Relaxed structures from a DFT study of Ca on Al's site at the threading edge (a-type) dislocation in AlN (P63mc)

They can include metastable forms and reference structures, such as a clean host or a free molecule. Learned potentials proposed many of the starting structures, and made any amorphous part.

The defect in the dipole's cell (Al339CaN340, charge -2, net moment 1 μB), relaxed in r2SCAN:
680
Lattice="26.4386 0 -0.0002 1.6211 26.9622 -0.0001 0 0 9.9566" pbc="T T T"
Al 19.984 21.85 0.004
N 8.987 9.061 1.829
N 22.204 16.213 1.832
N 20.87 19.021 1.78
N 23.58 18.975 1.792
N 24.34 21.949 1.814
N 18.904 0.19 1.901
N 22.177 0.155 1.897
N 25.499 0.286 1.897
N 2.376 0.44 1.897
N 15.573 0.384 1.901
N 5.689 0.606 1.9
N 12.259 0.576 1.902
N 8.974 0.674 1.903
N 20.559 2.824 1.897
N 23.795 2.835 1.898
N 0.638 2.949 1.898
N 17.314 2.904 1.901
N 3.952 3.113 1.901
N 14.009 3.086 1.903
N 7.309 3.314 1.905
N 10.657 3.304 1.906
N 19.002 5.521 1.897
N 22.18 5.482 1.895
N 25.368 5.524 1.896
N 15.798 5.64 1.903
N 2.159 5.652 1.901
N 5.455 5.867 1.911
N 12.514 5.861 1.912
N 8.981 6.252 1.939
N 20.657 8.191 1.887
N 23.721 8.185 1.886
N 17.615 8.287 1.889
N 26.776 8.275 1.887
N 3.34 8.462 1.885
N 14.629 8.469 1.887
N 6.215 8.75 1.863
N 11.758 8.75 1.864
N 22.194 10.884 1.875
N 25.181 10.936 1.876
N 19.213 10.959 1.879
N 1.692 11.115 1.88
N 16.274 11.144 1.883
N 4.595 11.367 1.877
N 13.374 11.379 1.879
N 7.49 11.617 1.865
N 10.482 11.62 1.865
N 20.719 13.612 1.863
N 23.678 13.588 1.859
N 17.805 13.818 1.878
N 26.603 13.767 1.871
N 3.068 14.017 1.877
N 14.898 14.043 1.881
N 5.993 14.231 1.876
N 11.975 14.241 1.878
N 8.985 14.306 1.876
N 25.105 16.389 1.854
N 19.312 16.467 1.871
N 1.547 16.674 1.871
N 16.417 16.716 1.877
N 4.485 16.873 1.877
N 13.478 16.894 1.881
N 7.476 16.979 1.88
N 10.488 16.985 1.882
N 26.385 19.327 1.858
N 18.019 19.376 1.874
N 2.895 19.509 1.874
N 15.055 19.545 1.882
N 5.918 19.63 1.882
N 12.032 19.649 1.886
N 8.976 19.678 1.885
N 19.989 21.979 1.857
N 16.855 22.131 1.897
N 27.463 22.062 1.891
N 4.21 22.22 1.888
N 7.383 22.316 1.89
N 10.543 22.335 1.892
N 13.696 22.273 1.894
N 22.154 24.389 1.899
N 25.575 24.602 1.895
N 2.44 24.741 1.891
N 18.732 24.662 1.895
N 15.439 24.836 1.897
N 5.717 24.893 1.894
N 8.962 24.978 1.897
N 12.19 24.959 1.898
Ca 22.211 20.895 2.213
Al 22.209 17.987 2.411
Al 25.027 18.191 2.434
Al 18.432 21.146 2.441
Al 25.87 21.083 2.435
Al 23.968 23.628 2.442
Al 20.343 23.678 2.437
Al 18.928 1.995 2.476
Al 22.173 1.958 2.474
Al 25.457 2.069 2.478
Al 2.323 2.225 2.479
Al 15.629 2.172 2.479
Al 5.657 2.404 2.48
Al 12.303 2.376 2.481
Al 8.981 2.485 2.48
Al 20.582 4.619 2.48
Al 23.779 4.63 2.48
Al 0.57 4.735 2.482
Al 17.378 4.701 2.482
Al 3.843 4.896 2.485
Al 14.119 4.873 2.486
Al 7.206 5.103 2.505
Al 10.768 5.093 2.507
Al 19.106 7.318 2.484
Al 22.187 7.279 2.482
Al 25.276 7.32 2.484
Al 1.907 7.441 2.487
Al 16.054 7.435 2.488
Al 4.907 7.63 2.491
Al 13.065 7.626 2.492
Al 7.731 7.933 2.498
Al 10.242 7.932 2.499
Al 20.684 9.986 2.481
Al 23.701 9.979 2.48
Al 17.691 10.087 2.484
Al 26.705 10.072 2.482
Al 3.224 10.26 2.483
Al 14.748 10.272 2.485
Al 6.124 10.525 2.481
Al 11.849 10.527 2.482
Al 8.987 10.759 2.481
Al 22.193 12.672 2.471
Al 25.18 12.725 2.474
Al 19.216 12.751 2.477
Al 1.681 12.913 2.478
Al 16.292 12.948 2.481
Al 4.589 13.157 2.48
Al 13.383 13.171 2.482
Al 7.505 13.369 2.485
Al 10.467 13.372 2.485
Al 20.708 15.394 2.463
Al 23.688 15.366 2.458
Al 17.81 15.621 2.477
Al 26.607 15.561 2.469
Al 3.064 15.815 2.476
Al 14.905 15.843 2.48
Al 6.001 16.007 2.482
Al 11.966 16.017 2.484
Al 8.983 16.078 2.484
Al 19.413 18.281 2.462
Al 1.458 18.476 2.466
Al 16.504 18.519 2.473
Al 4.429 18.66 2.476
Al 13.524 18.682 2.481
Al 7.456 18.761 2.48
Al 10.499 18.767 2.482
Al 2.648 21.283 2.465
Al 15.248 21.326 2.472
Al 5.816 21.412 2.473
Al 12.107 21.434 2.477
Al 8.967 21.463 2.477
Al 27.258 23.834 2.459
Al 17.048 23.909 2.466
Al 4.107 24.001 2.469
Al 7.354 24.103 2.474
Al 10.571 24.124 2.476
Al 13.79 24.059 2.474
Al 22.158 26.227 2.463
Al 18.819 26.434 2.471
Al 25.489 26.366 2.474
Al 2.368 26.52 2.473
Al 15.503 26.625 2.475
Al 5.681 26.681 2.475
Al 8.963 26.774 2.476
Al 12.22 26.755 2.477
N 8.987 10.729 4.338
N 23.702 15.324 4.336
N 20.694 15.354 4.342
N 22.201 17.905 4.287
N 25.043 18.157 4.317
N 18.922 2.025 4.388
N 22.177 1.985 4.387
N 25.457 2.09 4.387
N 15.625 2.201 4.391
N 2.326 2.255 4.389
N 5.662 2.433 4.394
N 12.296 2.405 4.396
N 8.98 2.509 4.396
N 20.584 4.633 4.384
N 23.781 4.646 4.384
N 17.379 4.717 4.387
N 0.567 4.752 4.386
N 3.84 4.918 4.391
N 14.121 4.894 4.393
N 7.222 5.135 4.399
N 10.748 5.127 4.4
N 19.11 7.314 4.377
N 22.188 7.277 4.376
N 25.273 7.318 4.376
N 1.895 7.433 4.374
N 16.067 7.425 4.377
N 4.876 7.605 4.369
N 13.096 7.601 4.371
N 7.7 7.844 4.35
N 10.273 7.841 4.351
N 20.681 9.97 4.369
N 23.704 9.965 4.368
N 17.684 10.068 4.372
N 26.713 10.054 4.369
N 3.231 10.238 4.371
N 14.743 10.251 4.374
N 6.129 10.495 4.362
N 11.845 10.497 4.363
N 22.193 12.646 4.357
N 19.201 12.725 4.363
N 25.195 12.698 4.359
N 1.699 12.889 4.366
N 16.28 12.927 4.372
N 4.607 13.133 4.367
N 13.368 13.146 4.37
N 7.514 13.347 4.359
N 10.459 13.35 4.361
N 26.623 15.536 4.355
N 17.81 15.611 4.366
N 3.082 15.791 4.366
N 14.895 15.82 4.371
N 6.013 15.99 4.367
N 11.957 16 4.37
N 8.985 16.064 4.368
N 19.449 18.3 4.362
N 1.465 18.453 4.358
N 16.511 18.501 4.368
N 4.434 18.65 4.37
N 13.524 18.671 4.375
N 7.458 18.755 4.373
N 10.499 18.761 4.375
N 25.837 21.069 4.379
N 18.435 21.152 4.368
N 2.636 21.289 4.378
N 15.254 21.33 4.381
N 5.814 21.42 4.38
N 12.108 21.438 4.382
N 8.967 21.469 4.381
N 23.874 23.642 4.381
N 20.389 23.723 4.371
N 17.049 23.939 4.386
N 27.249 23.861 4.377
N 4.109 24.025 4.382
N 7.357 24.122 4.384
N 10.571 24.14 4.385
N 13.788 24.077 4.386
N 22.152 26.276 4.387
N 25.478 26.377 4.39
N 18.819 26.467 4.388
N 2.37 26.55 4.386
N 5.686 26.71 4.388
N 15.497 26.656 4.391
N 8.965 26.798 4.389
N 12.217 26.779 4.39
N 22.468 20.655 4.707
Al 5.439 5.875 4.946
Al 12.53 5.867 4.947
Al 8.984 6.307 4.867
Al 22.207 16.221 4.939
Al 25.085 16.402 4.945
Al 23.512 18.999 4.92
Al 26.324 19.301 4.95
Al 27.383 22.057 4.946
Al 18.903 0.21 4.961
Al 22.176 0.169 4.96
Al 25.485 0.288 4.964
Al 15.58 0.399 4.967
Al 2.369 0.459 4.964
Al 5.688 0.625 4.965
Al 12.263 0.592 4.965
Al 8.976 0.689 4.965
Al 20.56 2.835 4.965
Al 23.795 2.849 4.964
Al 17.316 2.921 4.965
Al 0.631 2.964 4.965
Al 3.947 3.134 4.964
Al 14.014 3.104 4.965
Al 7.309 3.337 4.958
Al 10.659 3.326 4.959
Al 19.008 5.529 4.966
Al 22.181 5.491 4.966
Al 25.363 5.535 4.965
Al 15.81 5.649 4.962
Al 2.146 5.662 4.962
Al 20.659 8.191 4.969
Al 23.72 8.187 4.968
Al 17.621 8.283 4.97
Al 26.771 8.273 4.969
Al 3.33 8.45 4.971
Al 14.639 8.457 4.972
Al 6.217 8.716 4.963
Al 11.756 8.716 4.964
Al 8.987 9.003 4.95
Al 22.193 10.882 4.967
Al 25.185 10.931 4.968
Al 19.209 10.954 4.969
Al 1.697 11.105 4.969
Al 16.272 11.135 4.97
Al 4.604 11.349 4.969
Al 13.367 11.359 4.971
Al 7.5 11.591 4.969
Al 10.473 11.593 4.97
Al 20.717 13.611 4.963
Al 23.681 13.586 4.961
Al 17.809 13.822 4.966
Al 26.606 13.763 4.962
Al 3.077 14.002 4.966
Al 14.893 14.029 4.97
Al 6.003 14.215 4.97
Al 11.967 14.224 4.972
Al 8.986 14.293 4.971
Al 19.354 16.501 4.953
Al 1.54 16.663 4.96
Al 16.431 16.707 4.969
Al 4.483 16.862 4.969
Al 13.482 16.881 4.973
Al 7.476 16.97 4.972
Al 10.489 16.976 4.973
Al 21.038 19.128 5.019
Al 18.085 19.363 4.967
Al 2.864 19.499 4.966
Al 15.087 19.533 4.973
Al 5.907 19.626 4.97
Al 12.044 19.643 4.973
Al 8.976 19.676 4.972
Al 24.021 21.804 4.969
Al 16.894 22.135 4.967
Al 4.183 22.227 4.963
Al 7.377 22.324 4.968
Al 10.549 22.34 4.969
Al 13.717 22.274 4.969
Al 22.149 24.43 4.952
Al 25.52 24.551 4.955
Al 2.417 24.749 4.961
Al 18.753 24.664 4.975
Al 15.453 24.847 4.967
Al 5.71 24.908 4.965
Al 8.962 24.99 4.966
Al 12.197 24.97 4.967
Al 20.001 22.015 5.058
N 6.215 8.75 6.841
N 11.758 8.751 6.843
N 8.987 9.061 6.807
N 7.49 11.617 6.843
N 10.482 11.62 6.844
N 20.722 13.617 6.841
N 23.678 13.589 6.838
N 26.602 13.767 6.848
N 22.209 16.216 6.801
N 25.101 16.391 6.823
N 19.34 16.501 6.835
N 1.545 16.674 6.849
N 23.6 18.958 6.78
N 26.383 19.317 6.83
N 18.033 19.383 6.839
N 19.962 21.985 6.848
N 27.439 22.061 6.846
N 22.174 0.15 6.877
N 18.903 0.193 6.878
N 25.49 0.268 6.875
N 2.373 0.436 6.875
N 15.574 0.384 6.88
N 5.688 0.605 6.878
N 12.259 0.576 6.88
N 8.973 0.674 6.881
N 20.56 2.822 6.876
N 23.794 2.832 6.876
N 0.635 2.943 6.877
N 17.314 2.905 6.879
N 3.95 3.111 6.879
N 14.009 3.086 6.882
N 7.309 3.314 6.883
N 10.657 3.304 6.884
N 19.003 5.521 6.875
N 22.18 5.482 6.873
N 25.368 5.523 6.875
N 15.798 5.641 6.882
N 2.158 5.651 6.88
N 5.455 5.867 6.889
N 12.514 5.861 6.89
N 8.981 6.252 6.917
N 20.658 8.191 6.865
N 23.721 8.185 6.864
N 17.616 8.289 6.867
N 26.776 8.275 6.865
N 3.339 8.461 6.863
N 14.63 8.471 6.865
N 22.194 10.885 6.853
N 25.181 10.936 6.854
N 19.214 10.962 6.857
N 1.691 11.115 6.858
N 16.277 11.149 6.861
N 4.595 11.367 6.855
N 13.375 11.38 6.857
N 17.813 13.831 6.855
N 3.067 14.017 6.856
N 14.901 14.046 6.859
N 5.993 14.231 6.854
N 11.976 14.241 6.856
N 8.985 14.307 6.854
N 16.425 16.721 6.856
N 4.483 16.874 6.856
N 13.483 16.894 6.86
N 7.476 16.979 6.859
N 10.49 16.985 6.86
N 20.961 19.164 6.864
N 2.893 19.51 6.851
N 15.063 19.545 6.86
N 5.917 19.63 6.86
N 12.035 19.648 6.864
N 8.976 19.678 6.863
N 24.18 21.829 6.864
N 16.848 22.134 6.858
N 4.204 22.22 6.863
N 7.382 22.316 6.868
N 10.543 22.335 6.869
N 13.696 22.272 6.868
N 22.144 24.401 6.878
N 25.541 24.545 6.867
N 2.432 24.734 6.869
N 18.738 24.662 6.882
N 15.439 24.836 6.875
N 5.716 24.892 6.872
N 8.961 24.977 6.874
N 12.19 24.959 6.875
Al 20.711 15.398 7.443
Al 23.689 15.362 7.44
Al 26.605 15.559 7.447
Al 22.208 17.954 7.421
Al 25.061 18.166 7.438
Al 19.442 18.322 7.432
Al 1.464 18.474 7.448
Al 22.793 20.539 7.376
Al 18.408 21.149 7.434
Al 25.903 21.066 7.42
Al 2.643 21.285 7.438
Al 15.245 21.329 7.449
Al 5.814 21.413 7.45
Al 23.9 23.602 7.441
Al 27.252 23.828 7.44
Al 17.049 23.907 7.446
Al 4.106 24 7.447
Al 22.152 26.23 7.448
Al 25.477 26.335 7.446
Al 18.927 1.996 7.455
Al 22.174 1.954 7.454
Al 25.453 2.058 7.455
Al 2.322 2.223 7.457
Al 15.629 2.172 7.458
Al 5.657 2.404 7.458
Al 12.303 2.376 7.459
Al 8.981 2.485 7.458
Al 20.583 4.618 7.458
Al 23.779 4.628 7.458
Al 0.568 4.732 7.46
Al 17.378 4.701 7.46
Al 3.843 4.895 7.463
Al 14.119 4.874 7.464
Al 7.206 5.102 7.483
Al 10.768 5.093 7.485
Al 19.106 7.319 7.463
Al 22.187 7.278 7.461
Al 25.275 7.319 7.462
Al 1.907 7.44 7.466
Al 16.055 7.436 7.466
Al 4.906 7.63 7.469
Al 13.066 7.627 7.47
Al 7.731 7.933 7.477
Al 10.242 7.932 7.477
Al 20.684 9.986 7.459
Al 23.701 9.979 7.458
Al 17.692 10.089 7.462
Al 26.705 10.071 7.461
Al 3.223 10.26 7.461
Al 14.75 10.275 7.462
Al 6.124 10.525 7.459
Al 11.85 10.528 7.46
Al 8.987 10.76 7.459
Al 22.193 12.672 7.451
Al 25.18 12.724 7.453
Al 19.218 12.755 7.455
Al 1.68 12.913 7.456
Al 16.298 12.955 7.458
Al 4.589 13.157 7.459
Al 13.385 13.172 7.46
Al 7.505 13.369 7.463
Al 10.468 13.372 7.464
Al 17.83 15.64 7.451
Al 3.064 15.814 7.455
Al 14.912 15.844 7.459
Al 6.001 16.007 7.461
Al 11.968 16.018 7.463
Al 8.984 16.078 7.463
Al 16.516 18.521 7.456
Al 4.429 18.661 7.455
Al 13.529 18.682 7.459
Al 7.456 18.761 7.458
Al 10.5 18.767 7.46
Al 12.106 21.434 7.454
Al 8.966 21.463 7.454
Al 20.369 23.652 7.457
Al 7.354 24.103 7.452
Al 10.571 24.124 7.454
Al 13.79 24.058 7.452
Al 18.821 26.431 7.456
Al 2.365 26.515 7.451
Al 15.504 26.625 7.454
Al 5.68 26.68 7.452
Al 8.962 26.774 7.454
Al 12.22 26.755 7.455
N 4.876 7.605 9.347
N 13.096 7.599 9.349
N 7.7 7.844 9.329
N 10.272 7.841 9.329
N 20.681 9.97 9.347
N 23.703 9.965 9.346
N 17.684 10.066 9.35
N 26.712 10.055 9.348
N 3.231 10.238 9.349
N 6.129 10.495 9.34
N 11.844 10.496 9.341
N 8.987 10.729 9.316
N 22.192 12.648 9.335
N 19.2 12.723 9.341
N 25.192 12.702 9.337
N 1.698 12.888 9.344
N 16.275 12.92 9.348
N 4.606 13.132 9.345
N 13.366 13.144 9.348
N 7.514 13.347 9.338
N 10.458 13.349 9.339
N 23.692 15.337 9.316
N 20.689 15.355 9.321
N 26.621 15.533 9.332
N 17.793 15.59 9.339
N 3.082 15.789 9.344
N 14.887 15.816 9.349
N 6.013 15.989 9.345
N 11.954 15.999 9.348
N 8.983 16.064 9.346
N 22.171 17.927 9.266
N 25.057 18.146 9.3
N 19.346 18.228 9.298
N 1.475 18.45 9.336
N 16.476 18.494 9.347
N 4.438 18.649 9.347
N 22.911 20.654 9.273
N 18.304 21.142 9.34
N 25.962 21.076 9.326
N 23.91 23.676 9.349
N 18.922 2.02 9.368
N 22.176 1.982 9.366
N 25.459 2.094 9.363
N 15.626 2.198 9.37
N 2.327 2.257 9.366
N 5.663 2.434 9.372
N 12.296 2.405 9.374
N 8.98 2.51 9.374
N 20.584 4.632 9.363
N 23.781 4.645 9.362
N 17.379 4.716 9.366
N 0.567 4.753 9.363
N 3.84 4.919 9.369
N 14.121 4.893 9.371
N 7.222 5.135 9.377
N 10.748 5.127 9.379
N 19.11 7.313 9.355
N 22.188 7.277 9.354
N 25.273 7.318 9.354
N 1.894 7.433 9.353
N 16.067 7.423 9.355
N 14.741 10.248 9.351
N 13.51 18.669 9.352
N 7.458 18.754 9.351
N 10.494 18.76 9.353
N 2.664 21.293 9.351
N 15.218 21.333 9.36
N 5.821 21.42 9.356
N 12.098 21.439 9.359
N 8.966 21.47 9.358
N 20.384 23.674 9.372
N 17.035 23.938 9.366
N 27.264 23.866 9.358
N 4.115 24.027 9.36
N 7.358 24.124 9.362
N 10.57 24.142 9.363
N 13.782 24.08 9.365
N 22.15 26.265 9.37
N 25.487 26.385 9.359
N 18.821 26.454 9.37
N 2.374 26.555 9.362
N 5.687 26.712 9.366
N 15.495 26.657 9.369
N 8.965 26.799 9.367
N 12.216 26.781 9.368
Al 8.984 6.307 9.845
Al 18.902 0.201 9.94
Al 22.177 0.163 9.935
Al 25.488 0.294 9.94
Al 15.582 0.392 9.944
Al 2.371 0.463 9.943
Al 5.688 0.626 9.943
Al 12.262 0.593 9.943
Al 8.975 0.69 9.943
Al 20.56 2.833 9.942
Al 23.795 2.848 9.942
Al 17.316 2.919 9.943
Al 0.632 2.966 9.942
Al 3.947 3.136 9.942
Al 14.015 3.103 9.943
Al 7.309 3.338 9.937
Al 10.659 3.327 9.937
Al 19.008 5.528 9.944
Al 22.18 5.49 9.944
Al 25.363 5.535 9.943
Al 15.811 5.648 9.941
Al 2.146 5.663 9.94
Al 5.44 5.875 9.924
Al 12.53 5.866 9.925
Al 20.659 8.191 9.947
Al 23.719 8.187 9.946
Al 17.621 8.282 9.949
Al 26.771 8.274 9.947
Al 3.331 8.451 9.949
Al 14.638 8.455 9.95
Al 6.217 8.717 9.941
Al 11.756 8.715 9.942
Al 8.987 9.003 9.929
Al 22.193 10.883 9.946
Al 25.183 10.934 9.946
Al 19.209 10.953 9.948
Al 1.697 11.104 9.947
Al 16.27 11.131 9.948
Al 4.604 11.348 9.947
Al 13.366 11.358 9.949
Al 7.5 11.591 9.947
Al 10.473 11.593 9.948
Al 20.715 13.611 9.942
Al 23.677 13.593 9.94
Al 17.801 13.81 9.944
Al 26.606 13.762 9.942
Al 3.076 14.001 9.945
Al 14.891 14.026 9.948
Al 6.003 14.214 9.948
Al 8.985 14.293 9.949
Al 22.194 16.241 9.933
Al 25.086 16.401 9.937
Al 19.327 16.475 9.94
Al 1.54 16.661 9.939
Al 16.423 16.702 9.944
Al 4.483 16.861 9.947
Al 7.475 16.97 9.95
Al 23.517 19.001 9.923
Al 20.885 19.108 9.906
Al 26.337 19.304 9.934
Al 18.047 19.354 9.944
Al 2.871 19.501 9.945
Al 15.067 19.536 9.95
Al 5.909 19.627 9.949
Al 24.223 21.827 9.908
Al 27.435 22.065 9.945
Al 4.197 22.229 9.943
Al 7.379 22.325 9.946
Al 10.544 22.342 9.948
Al 13.699 22.278 9.949
Al 22.156 24.403 9.928
Al 18.762 24.634 9.942
Al 25.535 24.57 9.939
Al 2.425 24.757 9.94
Al 15.448 24.85 9.944
Al 5.713 24.91 9.943
Al 8.962 24.992 9.945
Al 12.194 24.972 9.945
Al 11.966 14.223 9.95
Al 13.478 16.88 9.95
Al 10.487 16.976 9.951
Al 12.036 19.644 9.951
Al 8.974 19.676 9.95
Al 16.85 22.138 9.952
